Task: estimate the transition-state theory on HSE06-D3(BJ)//r2SCAN+rVV10 result for bis(ethylcyclopentadienyl)ruthenium adsorbed on a full inhibitor layer of methanesulfonic acid (bound by MeSO3H + OH* → CH3SO3* + H2O; 0.7 per nm²) on methylated a-SiO2 slab modeling SiOCH, bearing 2.8 Si-CH3 groups and 1.4 OH groups per nm² (1.45 nm² cell) (remark: not checked against measurements; one patch of a glass that a learned potential made; the slab may have a lower form; with estimated vibrations).
Answer: activation energy for molecular desorption from the Arrhenius equation at 250 °C 0.66 eV, log10 of the molecular desorption rate constant in s⁻¹ at 150 °C 10.4, log10 of the molecular desorption rate constant in s⁻¹ at 250 °C 11.9 and log10 of the molecular desorption rate constant in s⁻¹ at 350 °C 12.9

Q: What does transition-state theory on rev-vdW-DF2//r2SCAN+rVV10 give for tricarbonyl(1,3-cyclohexadiene)ruthenium adsorbed on a full inhibitor layer of acetic acid (bound by AcOH + NH2* → C2H3O2* + NH3; 4.3 per nm²), less one molecule per cell, on a-Si3N4 with 4.3 NH2/nm² and 4.3 NH/nm² (1.16 nm² cell) (remark: not checked against measurements; one patch of a glass that a learned potential made; the slab has a lower form; with estimated vibrations)?
A: The activation energy for molecular desorption from the Arrhenius equation at 250 °C is 0.53 eV, the log10 of the molecular desorption rate constant in s⁻¹ at 150 °C is 11.7 and the log10 of the molecular desorption rate constant in s⁻¹ at 250 °C is 13.0.

Q: What does transition-state theory on rev-vdW-DF2//r2SCAN+rVV10 give for bis(diethylamino)silane adsorbed on a full inhibitor layer of butanethiol (bound by BuSH → C4H9* + S* + ½ H2; 2.7 per nm²) on pristine W(110) (1.48 nm² cell) (remark: not checked against measurements; with estimated vibrations)?
A: The activation energy for molecular desorption from the Arrhenius equation at 250 °C is 0.72 eV, the log10 of the molecular desorption rate constant in s⁻¹ at 150 °C is 10.3, the log10 of the molecular desorption rate constant in s⁻¹ at 250 °C is 12.0 and the log10 of the molecular desorption rate constant in s⁻¹ at 350 °C is 13.1.

Task: estimate the transition-state theory on r2SCAN+rVV10 result for (dimethylamino)trimethylsilane adsorbed on pristine TiN(100) (1.16 nm² cell) (remark: not checked against measurements).
Answer: activation energy for molecular desorption from the Arrhenius equation at 250 °C 1.11 eV, log10 of the pre-exponential for desorption of the adsorbed molecule without reaction, in s⁻¹, at 250 °C 19.3, log10 of the molecular desorption rate constant in s⁻¹ at 150 °C 6.1, log10 of the molecular desorption rate constant in s⁻¹ at 250 °C 8.7, log10 of the molecular desorption rate constant in s⁻¹ at 350 °C 10.4 and log10 of the molecular desorption rate constant in s⁻¹ at 450 °C 11.6

Task: estimate the transition-state theory on r2SCAN+rVV10 result for tetrakis(dimethylamido)hafnium adsorbed on a full inhibitor layer of pyrrole (bound by pyrrole + OH* → C4H4N* + H2O; 3.3 per nm²), less one molecule per cell, on amorphous HfO2 with 6.7 OH per 100 Å² of surface (1.19 nm² cell) (remark: not checked against measurements; one patch of a glass that a learned potential made; with estimated vibrations).
Answer: activation energy for molecular desorption from the Arrhenius equation at 250 °C 1.08 eV, log10 of the pre-exponential for desorption of the adsorbed molecule without reaction, in s⁻¹, at 250 °C 19.1, log10 of the molecular desorption rate constant in s⁻¹ at 150 °C 6.1, log10 of the molecular desorption rate constant in s⁻¹ at 250 °C 8.6 and log10 of the molecular desorption rate constant in s⁻¹ at 350 °C 10.3

Task: estimate the transition-state theory on rev-vdW-DF2//r2SCAN+rVV10 result for WCl5 adsorbed on a full inhibitor layer of acetic acid (bound by AcOH + OH* → C2H3O2* + H2O; 5.4 per nm²), less one molecule per cell, on amorphous Al2O3 with 7.2 OH per nm² (1.11 nm² cell) (remark: not checked against measurements; one patch of a glass that a learned potential made; the reference layer relaxed to a lower form; the slab has a lower form; with estimated vibrations).
Answer: activation energy for molecular desorption from the Arrhenius equation at 400 °C 1.24 eV, log10 of the molecular desorption rate constant in s⁻¹ at 250 °C 6.1, log10 of the molecular desorption rate constant in s⁻¹ at 400 °C 8.8 and log10 of the molecular desorption rate constant in s⁻¹ at 550 °C 10.5

Task: estimate the transition-state theory on optB88-vdW//r2SCAN+rVV10 result for trimethylaluminium adsorbed on a full inhibitor layer of acetic acid (bound by AcOH → C2H3O2* + ½ H2; 7.6 per nm²), less one molecule per cell, on pristine Ru(0001) (1.57 nm² cell) (remark: not checked against measurements; the inhibitors move aside, over an unknown barrier; with estimated vibrations).
Answer: activation energy for molecular desorption from the Arrhenius equation at 250 °C 0.78 eV, log10 of the molecular desorption rate constant in s⁻¹ at 150 °C 9.2, log10 of the molecular desorption rate constant in s⁻¹ at 250 °C 11.0 and log10 of the molecular desorption rate constant in s⁻¹ at 350 °C 12.2

Q: What does transition-state theory on optB88-vdW//r2SCAN+rVV10 give for MoF6 adsorbed on pristine Mo(110) (1.12 nm² cell) (remark: not checked against measurements)?
A: The activation energy for molecular desorption from the Arrhenius equation at 250 °C is 2.71 eV, the log10 of the molecular desorption rate constant in s⁻¹ at 150 °C is -16.3, the log10 of the molecular desorption rate constant in s⁻¹ at 250 °C is -10.0, the log10 of the molecular desorption rate constant in s⁻¹ at 350 °C is -5.9 and the log10 of the molecular desorption rate constant in s⁻¹ at 450 °C is -2.9.